Fe-Pt-Ni compound Fe2PtNi (Pmmm, #47)
functional: EAM (force field)
G_Hill: 42.87 GPa
Young's modulus (Voigt–Reuss–Hill average): 118.5 GPa
VRH Poisson's ratio: 0.382
longitudinal sound velocity v_l (polycrystalline): 4.179 km/s
isotropic aggregate V_S: 1.828 km/s
Debye temperature from elastic wave velocities: 269.7 K

ordered Ga0.5Al0.5N (P3m1, #156)
functional: SevenNet-0 (machine-learned potential)
G_Hill: 98.59 GPa
Young's modulus (Voigt–Reuss–Hill average): 251.6 GPa
C11: 334.8 GPa
C12: 143.1 GPa
C13: 100.1 GPa
C33: 330.6 GPa